Simulation summary

Calculations on zeta-V4C3 (11-20) (film 4.3 angstroms in thickness) with LDA yield a mean density of states in a window of roughly ±0.2 eV centred on EF of 0.750 states/eV per atom.
Calculations on a neutral vacant indium site (site 4 of 4) in orthorhombic In7NP6 [Imm2] (relative to the pure elements, supercell of 28 atoms) with PBEsol yield an energy of formation of 3.9 eV.